LiPtBi (F4̄3m) by the RPA on a second structure type (on r2SCAN's orbitals) => RPA relative energy of the PbFCl-type structure -27 meV per atom